CuIn2Pd (P-6m2) was studied in HSE06, where its theoretical bandgap energy equals 0.00 eV. Within RPA@r²SCAN, NbS (I4_1md) is found to have an E − E(NiAs-type) of 23.35 meV/atom.